Simulation summary

rev-vdW-DF2 on r2SCAN+rVV10 geometries predicts that one Kr atom in Y2Si2O7 in non-crystalline form (min.-energy site, 1 cell, d(center–nearest atom) = 2.44 Å in pristine glass, min. contact d(Kr···O) = 2.82 Å) (remark: not checked against measurements; a learned potential made the glass; bonds of the glass change) has a solution energy (relative to the free gas, negative if bound) of 0.91 eV.
optB88-vdW//rev-vdW-DF2 gives the reaction Al(N(CH3)2)(dmap)* → Al(dmap)* + N(CH3)2* on Al/Cu-terminated η2-CuAl(001) (axes b < c < a) (dmap: 1-dimethylamino-2-propoxide) (remark: this method puts whole depositions too far uphill) a reaction energy E_rxn, non-interacting separate adsorbates of 0.38 eV.
DD-RSH-CAM gives As on Sb's site in orthorhombic Sb2Se3 (space group Pnma) (on the 4c site with 5 Se neighbours at a mean 2.84 Å) (remark: a charge may not be stable; a further charge may be stable) a highest stable defect charge state of 2 e and a lowest stable charge state q of 0.00 e.
ωB97X-D3(BJ) gives the vapor-phase conversion of SiH3F and BH3 into SiH4 and BH2F by exchange of ligands a singlet TS entropy relative to isolated reactants (T = 298 K, p = 1 bar) of -132.7 J/(mol K) and a ΔZPE‡ (singlet, relative to separated reactants) of 14.4 kJ mol⁻¹.
PBEsol ΔSCF on r2SCAN+rVV10 geometries predicts that a surface Mo atom (bonded to 10 Mo, and to N of the adsorbate; 0.1 Å above the adsorbate-free surface's top heavy atom; one of 5 alike) beside the adsorbed product of the step Ti(NMe2)3* → Ti(NMe2)2* + NMe2* (earlier: Ti(NMe2)4 dissociates at its bond to NMe2) on bare (110)-oriented molybdenum surface (coverage = 0.89/nm2) (remark: its lab check passed, but had no case like this; the product may have lower forms) has a Mo 3d5/2 core-level binding energy (CLBE, Fermi-level reference, aligned to one measured peak) of 227.77 eV and a Mo 3d5/2 relative binding energy (substrate line set to zero) of -0.13 eV.
LAK ΔSCF on r2SCAN geometries gives a Ga atom (with a share of the trapped electrons; neighbours O at 1.89, 1.91 and 1.99 Å; nearest metal Zn at 2.37 Å; 4.7 Å from the defect) at interstitial H (charge -1; as a hydroxyl; nearest metals Zn at 2.4 Å, Zn at 2.5 Å, Zn at 2.6 Å, Zn at 2.6 Å and Ga at 3.2 Å) in amorphous Ga-Zn oxide (Ga:Zn = 1:2) (remark: not checked against measurements; a learned potential made the glass; metals trap two of the electrons, and in HSE06 such forms are almost never as stable as charge +1; includes a lasting rearrangement of the glass; without the cell's charged background, about 0.2 eV higher per unit of positive charge) a Ga 2p core-level binding energy shift relative to the Ga average in the defect-free film of -0.84 eV.
harmonic transition-state theory on optB88-vdW//rev-vdW-DF2 gives the reaction Ir(acac)(CO)2* → Ir(CH3C(O)CC(CH3)O)(CO)2* + H* on Ir(211) precovered with 7.7 CO per nm² (1.82 nm² cell, acac: acetylacetonate) (remark: the same calculation in rev-vdW-DF2 missed its lab check on clean surfaces' barriers; the barrier may be far too high, as the path may not begin at the reactant's lowest pose; may be too fast, as any rise to the separated fragments isn't counted) a log10 of the reactive sticking probability at 300 °C, assuming no blocking by the layer of 0.0.
PBEsol predicts that La-substituted Pbca ZrO2 (antipolar orthorhombic), La/(all cations) = 6.25%, compensating O vacancy site fraction = 1.56% (epitaxially strained to the (001) plane of the polar phase at +3% biaxial strain, in its own lowest-energy orientation, single Zr30La2O63 SQS) (remark: not checked against measurements) has a ΔE vs. polar Pca21 film of -15.7 meV per formula unit.
CCSD(T)//ωB97X-D3(BJ) predicts that the homogeneous gas-phase protolytic reaction between WCl6 and HBr producing WBrCl5 and HCl (remark: the same calculation in ωB97M-V missed its lab check on transition metals' reaction enthalpies) has a ΔrH(298 K) of -2.8 kJ mol⁻¹.
r2SCAN gives an O atom (bonded to 1 In, 1 Ga and 1 Zn; 2.99 Å from the defect) at an O vacancy holding one H (charge +1; as H on metal; the missing O was bonded to 2 In, 1 Ga and 1 Zn; nearest metals Ga at 2.1 Å, In at 2.2 Å, Zn at 2.3 Å, In at 2.9 Å and Ga at 3.5 Å) in amorphous 2:3:1 indium-gallium-zinc oxide (remark: not checked against measurements; a learned potential made the glass; without the cell's charged background, about 0.2 eV higher per unit of positive charge; with the core hole its sign may differ) an O 1s binding energy shift in the initial-state approximation, relative to the O mean in the pristine film of -0.31 eV and an initial-state oxygen 1s core-electron binding energy minus that of the same atom without the defect of 0.10 eV.
r2SCAN+rVV10 gives Ca adatom on a free-standing InSe monolayer containing a single top-layer Se vacancy (initial adsorption site, atom arriving from below) (remark: this method missed its lab check) a z coordinate relative to the sheet's mid-plane of -4.17 Å.
r2SCAN gives interstitial H (charge +1) in amorphous In-Zn oxide (In:Zn = 1:3) (remark: not checked against measurements; a learned potential made the glass; with the core hole its sign may differ; some sites include a lasting rearrangement of the glass) a 1σ of ΔEB(O 1s, initial state) over 31 sites, each averaged over O within 4 Å of the defect except hydroxyl O, referenced to those atoms without the defect of 0.06 eV.